Simulation summary

interstitial H near the interfaces of the HfO2/SiO2 stack on Si(110), 1.8 Å into the amorphous SiO2 from interface 1, the upper (110) face of Si against SiO2, bonded to 1 O at charge +1, bonded to 1 Hf + 1 Si at charge -1 | HSE06 (remark: one site in one model; a metastable level; the H stays a proton, with its electrons on the stack's own atoms; its depth differs with its charge; this method missed its lab check; includes rebonding) | vertical transition level relative to the Si valence band maximum, q = 0 → -1 1.46 eV | lattice relaxation energy following the vertical 0 → -1 transition 1.37 eV | mass-weighted atomic displacement on charge capture or emission, ΔQ (0/-1) 9.0 amu^½ Å